Within r²SCAN with the gap of HSE06, with independent particles, orthorhombic PbTi2O6 (Pbcn, No. 60) is found to have a highest principal long-wave refractive index of 2.46 and an energy of the single oscillator that stands for its dispersion of 6.2 eV.

monoclinic Ge2SiP3 (C2/m, No. 12) was studied in r²SCAN+D4, where its lattice thermal conductivity in r2SCAN with dispersion forces at 300 K in the best direction equals 61.8 W/(m K).